First-principles data

[PET-MAD-S 1.6+D3(BJ) (machine-learned potential)] Bi4Te5S, sheet: enthalpy of mixing from the two-dimensional end members Bi2Te3 and Bi2S3 of the same structure type = 17.95 meV atom⁻¹